DFT results

compound, symmetry, system, theory, remark, result
CuMg5O6, C2/m, -, r²SCAN, -, V/N 9.3 Å³/atom
(0 1 0)-oriented Ga27As25N2 surface, P1, -, r²SCAN, -, surface energy 0.86 J/m2
Ba3NiRu2O9, P63/mmc, neutral O vacancy, r²SCAN, -, total magnetic moment difference (cell with one vacancy minus perfect cell) 0.00 Bohr magnetons
ZrMg2N2, P-3m1, -, r²SCAN+rVV10, -, ΔHf -1.24 eV atom⁻¹
Al2Pd5, Ibam, -, r²SCAN, -, degree of elongation of the equilibrium particle shape 1; degree of flatness of the equilibrium particle shape 1.062; proportion of the equilibrium particle surface occupied by the dominant facet type 18 %; Wulff-averaged surface energy 1.57 J/m2; energy of formation for a particle 5 nanometres in size -0.518 eV atom⁻¹; sphericity (Wulff construction) 0.97
(1 0 0)-oriented AlYCaO4 surface, I4mm, -, r²SCAN, -, valence band maximum below the vacuum level 5.00 eV
Al4Fe5Si, P4/mmm, -, r²SCAN, -, highest magnetic moment on any atom 2.56 Bohr magnetons; saturation magnetization 0.26 T; abs(P(EF)) 22 %; FM stabilisation energy against the most favourable competing order -42 meV per magnetic atom
In4CdCu, P4/mcc, -, r²SCAN, -, ΔHf 0.00 eV atom⁻¹
GaNiFe6N2, Fm-3m, -, r²SCAN, -, V/N 10.8 Å³/atom
SmRbO2, R-3m, -, r²SCAN, -, ΔHf -2.86 eV atom⁻¹
ThBa2O4, Pbam, -, HSE, -, calculated direct band gap 4.69 eV
(1 0 1)-oriented Ti2Ge surface, I4/mcm, -, RPBE, "on (101), nearest to Ti", RPBE energy barrier for H2O dissociation from the molecularly adsorbed state 0.27 eV; ETS for H2O dissociation in RPBE -0.50 eV; RPBE dissociative adsorption energy of H2O (adjacent fragments) -2.23 eV
Y3Co13B2, P6/mmm, -, r²SCAN, -, V/N 12.8 Å³/atom
Sc4As3Se, R-3m, -, r²SCAN, -, bulk modulus B 89 GPa
K2PbCr2O8, R-3m, (0001) surface, "HSE06, as a correction to r²SCAN+rVV10", -, HSE06-calculated ionization energy (IE) 5.58 eV; electron affinity (EA) from the HSE06 hybrid functional 1.94 eV
(0 1 1)-oriented P4Se4 surface, P2_1/c, -, r²SCAN+rVV10, -, surface energy 0.18 J/m2
Sn3SrTe4, R-3m, -, r²SCAN+rVV10, -, V/N 33.3 Å³/atom
Pd7Ag2, P-31m, (10-10) surface, r²SCAN+rVV10, -, surface energy 1.90 J/m2
AuPd2Mg, Fm-3m, neutral point defect V_Pd, r²SCAN, -, total magnetic moment difference (cell with one vacancy minus perfect cell) 0.00 Bohr magnetons
Nb5Be2Sb, I4/mcm, -, r²SCAN+rVV10, -, volumetric mass density 7.76 g/cm^3; decomposition energy (negative if stable) 3 meV per atom; cohesive energy Ec 5.83 eV atom⁻¹; total density of states (TDOS) at EF 0.55 per eV per atom
NiBaGe, Pnma, -, r²SCAN, -, volumetric mass density 5.88 g/cm^3; decomposition energy (negative if stable) -41 meV per atom; cohesive energy Ec 4.06 eV atom⁻¹; total density of states (TDOS) at EF 0.65 per eV per atom
Y3C, R-3m, -, vdW-DF3-opt2, -, net magnetization 0.00 μB per atom
SiAs4Se8, F-43m, -, r²SCAN+rVV10, -, ΔHf -0.17 eV atom⁻¹
(1 0 0)-oriented W18CrZn17N36 surface, C2/m, -, r²SCAN, -, surface energy 2.30 J/m2